With r²SCAN, we obtain for TlCuS in P4/nmm a magnetic moment of 0.00 μ_B/atom. Calculations on KZnBiSb in I4/mmm, No. 139 with r²SCAN yield a magnetic moment of 0.00 μ_B/atom. With r²SCAN+U, we obtain for FeCrF6 in P312 a magnetic moment of 0.25 μ_B/atom. Calculations on BeZn8As6 in P-1 with r²SCAN yield a magnetic moment of 0.00 μ_B/atom. With r²SCAN, we obtain for YNbB4 in Pmmm, No. 47 a magnetic moment of 0.00 μ_B/atom. With r²SCAN, we obtain for La3Ni3Si7 in Amm2, No. 38 a magnetic moment of 0.00 μ_B/atom. With r²SCAN, we obtain for TaB2 in P63/mmc, No. 194 (remark: the magnetic order is undecided) a magnetic moment of 0.22 μ_B/atom. Calculations on Y3ZrN4 in Cmmm with r²SCAN yield a magnetic moment of 0.00 μ_B/atom. With r²SCAN+rVV10, we obtain for In2GaO4 in Fd-3m, No. 227 a magnetic moment of 0.00 μ_B/atom. With r²SCAN, we obtain for tuite (Ca3(PO4)2) a magnetic moment of 0.00 μ_B/atom. With r²SCAN+rVV10, we obtain for KHg2NbMo2Te2Se4 in Cmcm a magnetic moment of 0.00 μ_B/atom. With r²SCAN, we obtain for Dy5Mg24 in I-43m (remark: 4f moments left out) a magnetic moment of 0.00 μ_B/atom.